Simulation summary

Formula & Symmetry & Method & Isochoric specific heat at 298 K [J/(g K)] \\
\hline
MgCd3S4 & P-43m & r2SCAN+rVV10 & 0.372 \\
ZnBeS2 & Pna2_1, no. 33 & r²SCAN & 0.589 \\
Lu(OH)2Cl & P2_1/m, no. 11 & r2SCAN+rVV10 & 0.401 \\
MgNiSi2O6 & C2/c, no. 15 & r2SCAN+U & 0.690 \\
HoAgTe2 & P-42_1m, no. 113 & r2SCAN+rVV10 & 0.185 \\
CrVMo2O6 & R3, no. 146 & r2SCAN+U & 0.478 \\
K2Ge(IO3)6 & R-3, no. 148 & r²SCAN & 0.436 \\
NaPr2(SO4)2F3 & C2/c, no. 15 & r²SCAN & 0.515 \\
alpha-MnTe & P63/mmc & r2SCAN+rVV10 & 0.266 \\
arsenopyrite-type FeAsTe & - & r²SCAN & 0.265 \\
Sr2Zr3O8 & C2/m, no. 12 & r²SCAN & 0.445 \\
Al2SnTe & I-42d & r2SCAN+rVV10 & 0.306 \\
Ba2ZnAs2 & Cmc2_1, no. 36 & r2SCAN+rVV10 & 0.247 \\
larnite (Ca2SiO4) & - & r²SCAN & 0.735 \\
MnInCrO4 & Imma, no. 74 & r2SCAN+U & 0.471 \\
MgFeSn2O6 & P1, no. 1 & r2SCAN+U & 0.460 \\
ilmenite-type NiMnO3 & - & r2SCAN+U & 0.552 \\
GeO & Pca21 & r2SCAN+rVV10 & 0.459 \\
SrCuScTe2Se & Cmcm, no. 63 & r2SCAN+rVV10 & 0.273 \\
Ba6TeS5 & C2/m & r2SCAN+rVV10 & 0.260 \\
In2Ga3As3S3 & Pmm2 & r2SCAN+rVV10 & 0.332 \\
K2Mg(SO4)2·6H2O & P2_1/c, no. 14 & r²SCAN & 1.02 \\
CsSmCdSe3 & Cmcm, no. 63 & r2SCAN+rVV10 & 0.230 \\
Na3CoO3 & P-1, no. 2 & r2SCAN+U & 0.830 \\